Simulation summary

crystal; functional; remark; electron barrier from the lower sheet into the upper [eV]
SnSe2/ZrNCl van der Waals heterostructure; r²SCAN+rVV10 with HSE06 band edges; -; -0.529
ZrSe3 on PdSe2; r²SCAN+rVV10 with HSE06 band edges; -; -0.876
MoTeS/WS2 van der Waals heterostructure; r²SCAN+rVV10 with HSE06 band edges; -; -0.924
WSTe/WSeS van der Waals heterostructure; r²SCAN+rVV10 with HSE06 band edges; -; 0.966
MoxW1−xSe2 (x = 0.75)/WSe2 van der Waals heterostructure; r²SCAN+rVV10 with HSE06 band edges; -; -0.216
PtTeS/WSi2N4 van der Waals heterostructure; r²SCAN+rVV10 with HSE06 band edges; unreliable, as it has next to no gap; -2.199
Sb2Te3/WSi2N4 van der Waals heterostructure; r²SCAN+rVV10 with HSE06 band edges; -; -1.456
PtS2/WSeTe van der Waals heterostructure; r²SCAN+rVV10 with HSE06 band edges; -; -0.988
phosphorene/PtSeTe van der Waals heterostructure; r²SCAN+rVV10 with HSE06 band edges; -; -0.041
PtTeSe/MoSeS van der Waals heterostructure; r²SCAN+rVV10 with HSE06 band edges; -; -0.182
GaGeTe on HfSeS; r²SCAN+rVV10 with HSE06 band edges; -; 0.913
GaSe/MoTeS van der Waals heterostructure; r²SCAN+rVV10 with HSE06 band edges; -; 1.357
HfS2 on ZrNCl; r²SCAN+rVV10 with HSE06 band edges; -; -0.367
WTeSe/MgAl2Se4 van der Waals heterostructure; r²SCAN+rVV10 with HSE06 band edges; -; -0.618
MoSe2/HfNCl van der Waals heterostructure; r²SCAN+rVV10 with HSE06 band edges; -; 0.307
phosphorene/BiOBr van der Waals heterostructure; r²SCAN+rVV10 with HSE06 band edges; -; 1.004
MoSTe on MoTeSe; r²SCAN+rVV10 with HSE06 band edges; -; 0.826
GaGeTe on GeSe; r²SCAN+rVV10 with HSE06 band edges; -; -0.654
MoSTe/WSTe van der Waals heterostructure; r²SCAN+rVV10 with HSE06 band edges; -; -0.292
WSTe/ZrS2 van der Waals heterostructure; r²SCAN+rVV10 with HSE06 band edges; unreliable, as it has next to no gap; 1.446
PtS2 on Mo0.75W0.25S2; r²SCAN+rVV10 with HSE06 band edges; -; -0.186
GeI2/MoS2 van der Waals heterostructure; r²SCAN+rVV10 with HSE06 band edges; -; 0.559
ZrNBr/WSi2N4 van der Waals heterostructure; r²SCAN+rVV10 with HSE06 band edges; -; -1.491
SnS/PbFI van der Waals heterostructure; r²SCAN+rVV10 with HSE06 band edges; -; 1.262
MoS2/ZrSe2 van der Waals heterostructure; r²SCAN+rVV10 with HSE06 band edges; -; 0.733
ZnPS3/phosphorene van der Waals heterostructure; r²SCAN+rVV10 with HSE06 band edges; -; 0.499
GeSe on GeH; r²SCAN+rVV10 with HSE06 band edges; -; -0.006
WSeS/HfS2 van der Waals heterostructure; r²SCAN+rVV10 with HSE06 band edges; -; 0.862
MoS2/MgPSe3 van der Waals heterostructure; r²SCAN+rVV10 with HSE06 band edges; -; -0.599
MoSe2 on In2Se3-oct; r²SCAN+rVV10 with HSE06 band edges; -; 1.406
MoSeTe on ZnPS3; r²SCAN+rVV10 with HSE06 band edges; -; -0.029
MoTe2/PtSeTe van der Waals heterostructure; r²SCAN+rVV10 with HSE06 band edges; -; -0.065